orthorhombic YFeO3 (Pnma), (100) surface, 8.3 Å film by HSE06 hybrid DFT (remark: doubtful: the run may have ended in a false, metastable or unconverged electronic or spin state) → valence band maximum below the vacuum level 4.79 eV
Cd$_{2}$HgSe$_{2}$Te(100) surface (Imm2), d$_{slab}$ = 11.0 Å by HSE12+SOC → valence band maximum below the vacuum level 5.75 eV